Simulation summary

We ran rVV10 on a sheet of Zr2Sn3S3Se7 (Cm) (1 layer) and found that its formation energy is -0.64 eV/atom. When V2Mo2C3 (C2/m, monoclinic) is calculated with PET-MAD-S 1.6 (machine-learned potential) (remark: without LO-TO splitting), the highest zone-center phonon is 742 cm-1. When a neutral Se-on-S antisite (site 4 of 5) in a sheet of Sn4GeS5Se5 (30-atom cell) is calculated with N12 (remark: doubtful), the ionization potential is 6.12 eV. We ran BEEF-vdW on LaMnTiGe2 (I-4m2, tetragonal) (remark: doubtful) and found that its density of states within about 0.2 eV of the Fermi level is 0.636 states/eV per atom, its spin polarisation near the Fermi level is -36.90 % and its largest spin moment on one atom is 2.517 μB. We ran PET-OMat-S (machine-learned potential) on Lu substituting for Ta in Ta2GaC MAX phase (P63/mmc) (1 in 16) and found that its substitution energy is -0.08 eV. When MgLa2NbO6(11-20) (R-3, rhombohedral) (11.4 Å film) is calculated with hybrid DFT (HSE06), the electron affinity is 2.58 eV. When Sc3Ir2Ga4 (C2/m, monoclinic) is calculated with vdW-DF-cx, the computed band gap is 0.00 eV. We ran DFT (LDA) on Te substituting for S (next to 1 Ag, 2 Cr and 1 Ti) in AgCrTiS4 (I212121) (1 in 16) (remark: doubtful: it includes the strain energy of another functional's geometry) and found that its substitution energy is 1.33 eV. When Sc6Ru5Sn(001) (Immm, orthorhombic) (20.3 Å film) is calculated with r2SCAN+D3(BJ), the surface energy is 2.59 J/m2. When a 2D form of MoSSe (R3m, rhombohedral) (1 layer) is calculated with HSE06+D3 (remark: doubtful), the electron affinity is 4.24 eV. When CdZn3S3Te (Imm2) is calculated with DFT-PBEsol, the electron effective mass is 0.13 m_e. We ran DFT (r2SCAN) on RuNiSi (P3m1, trigonal) and found that its lattice constant a is 4.014 Å and its lattice constant c is 5.073 Å. We ran hybrid DFT (HSE06) on K4ZnSb2(10-10) (R-3m, rhombohedral) (8.6 Å film) and found that its ionization potential is 2.59 eV. When HfTiCu3 (P4/nmm, tetragonal) is calculated with TM (remark: doubtful: it includes the strain energy of another functional's geometry), the formation energy is -0.12 eV/atom. When a (110)-oriented film of Hf5RuRh4 (about 9 Å thick, with Ni for the outermost Rh) is calculated with HISS, the work function is 3.88 eV. When Ag3Cu7 (P4/mmm, tetragonal) is calculated with PET-MAD-S 1.6 (machine-learned potential), the formation energy is 0.05 eV/atom.